C adatom on Re(0001) / transition-state theory on r2SCAN+rVV10 (remark: this method missed its lab check on barriers) / hop frequency per pathway in the easiest direction at 25 °C 81000 s⁻¹ / hop frequency per pathway in the easiest direction at 100 °C 3.4e+06 s⁻¹ / hop frequency per pathway in the easiest direction at 250 °C 2.4e+08 s⁻¹ / hop frequency per pathway in the easiest direction at 400 °C 2.6e+09 s⁻¹
isolated Zn adatom on single-layer WS2 / transition-state theory on r2SCAN+rVV10 (remark: this method missed its lab check on barriers; only a scale, as the barrier is under 3 kT) / hop frequency per pathway in the easiest direction at 25 °C 3.4e+11 s⁻¹ / hop frequency per pathway in the easiest direction at 100 °C 3.9e+11 s⁻¹ / hop frequency per pathway in the easiest direction at 250 °C 4.4e+11 s⁻¹ / hop frequency per pathway in the easiest direction at 400 °C 4.8e+11 s⁻¹
single Mn atom adsorbed on clean NiAl(110) / transition-state theory on rev-vdW-DF2 with r2SCAN+rVV10's prefactor (remark: the same calculation in r2SCAN+rVV10 missed its lab check on barriers) / hop frequency per pathway in the easiest direction at 25 °C 420000 s⁻¹ / hop frequency per pathway in the easiest direction at 100 °C 1.1e+07 s⁻¹ / hop frequency per pathway in the easiest direction at 250 °C 4.9e+08 s⁻¹ / hop frequency per pathway in the easiest direction at 400 °C 3.9e+09 s⁻¹
isolated Co adatom on Al(111) with 25% Ta in the top layer / transition-state theory on RPBE with r2SCAN+rVV10's prefactor (remark: not checked against measurements; the adatom is metastable, as it's lower once it enters or rearranges the surface; functionals disagree on its spin; the added element's arrangement is assumed) / hop frequency per pathway in the easiest direction at 25 °C 200 s⁻¹ / hop frequency per pathway in the easiest direction at 100 °C 20000 s⁻¹ / hop frequency per pathway in the easiest direction at 250 °C 3.7e+06 s⁻¹ / hop frequency per pathway in the easiest direction at 400 °C 6.8e+07 s⁻¹
a single W adatom on Cu(111) with Al in a quarter of its top layer / transition-state theory on PBEsol with r2SCAN+rVV10's prefactor (remark: not checked against measurements; functionals disagree on its spin; the added element's arrangement is assumed) / hop frequency per pathway in the easiest direction at 25 °C 1.5e+07 s⁻¹ / hop frequency per pathway in the easiest direction at 100 °C 1.4e+08 s⁻¹ / hop frequency per pathway in the easiest direction at 250 °C 1.9e+09 s⁻¹ / hop frequency per pathway in the easiest direction at 400 °C 8.2e+09 s⁻¹
single Ni atom adsorbed on clean TiC(100) / transition-state theory on RPBE with r2SCAN+rVV10's prefactor (remark: the same calculation in r2SCAN+rVV10 missed its lab check on barriers; only a scale, as the barrier is under 3 kT) / hop frequency per pathway in the easiest direction at 250 °C 4.1e+11 s⁻¹ / hop frequency per pathway in the easiest direction at 400 °C 6.9e+11 s⁻¹
Ta adatom on Mo(100) / transition-state theory on PBEsol (remark: the same calculation in r2SCAN+rVV10 missed its lab check on barriers; the search for paths was incomplete) / hop frequency per pathway in the easiest direction at 25 °C 2.2e-10 s⁻¹ / hop frequency per pathway in the easiest direction at 100 °C 6.1e-06 s⁻¹ / hop frequency per pathway in the easiest direction at 250 °C 0.70 s⁻¹ / hop frequency per pathway in the easiest direction at 400 °C 450 s⁻¹
isolated W adatom on Ta(110) with 25% Pd in the top layer / transition-state theory on RPBE with r2SCAN+rVV10's prefactor (remark: not checked against measurements; the added element's arrangement is assumed) / hop frequency per pathway in the easiest direction at 25 °C 3.3e-08 s⁻¹ / hop frequency per pathway in the easiest direction at 100 °C 0.00035 s⁻¹ / hop frequency per pathway in the easiest direction at 250 °C 14 s⁻¹ / hop frequency per pathway in the easiest direction at 400 °C 4900 s⁻¹
Na adatom on Pd(111) / transition-state theory on RPBE with PBEsol's prefactor (remark: the same calculation in r2SCAN+rVV10 missed its lab check on barriers; the slab's magnetism may be an artefact; only a scale, as the barrier is under 3 kT) / hop frequency per pathway in the easiest direction at 25 °C 6.2e+11 s⁻¹ / hop frequency per pathway in the easiest direction at 100 °C 7.1e+11 s⁻¹ / hop frequency per pathway in the easiest direction at 250 °C 8.5e+11 s⁻¹ / hop frequency per pathway in the easiest direction at 400 °C 9.3e+11 s⁻¹
Fe adatom on Rh(111) / transition-state theory on PBEsol (remark: the same calculation in r2SCAN+rVV10 missed its lab check on barriers) / hop frequency per pathway in the easiest direction at 25 °C 8.9e+08 s⁻¹ / hop frequency per pathway in the easiest direction at 100 °C 4.5e+09 s⁻¹ / hop frequency per pathway in the easiest direction at 250 °C 2.8e+10 s⁻¹ / hop frequency per pathway in the easiest direction at 400 °C 7.9e+10 s⁻¹
a single Ni adatom on Ir(111) under 3% of biaxial tension / transition-state theory on r2SCAN+rVV10 (remark: not checked against measurements) / hop frequency per pathway in the easiest direction at 25 °C 3e+06 s⁻¹ / hop frequency per pathway in the easiest direction at 100 °C 5e+07 s⁻¹ / hop frequency per pathway in the easiest direction at 250 °C 1.3e+09 s⁻¹ / hop frequency per pathway in the easiest direction at 400 °C 7.6e+09 s⁻¹
a single Si adatom on bare ZrN(100) / transition-state theory on r2SCAN+rVV10 (remark: this method missed its lab check on barriers; the program warned about an electronic state) / hop frequency per pathway in the easiest direction at 25 °C 1.2e-23 s⁻¹ / hop frequency per pathway in the easiest direction at 100 °C 1.8e-16 s⁻¹ / hop frequency per pathway in the easiest direction at 250 °C 3e-08 s⁻¹ / hop frequency per pathway in the easiest direction at 400 °C 0.0011 s⁻¹